Compound, Method, Remark, Result
Σ21 (541)[-111] symmetric tilt grain boundary in rock-salt TiN, r2SCAN, -, "nearest-neighbor N-N distance (shortest) 2.57 Å; min. N-Ti interatomic distance, d_min 1.92 Å; nearest-neighbor Ti-Ti distance (shortest) 2.61 Å"
the (32-53) twin boundary in WC-type TaN, r2SCAN, a lower structure may exist, nearest-neighbor N-N distance 2.72 Å; minimum interatomic distance between N and Ta 1.96 Å; nearest-neighbor Ta-Ta distance 2.70 Å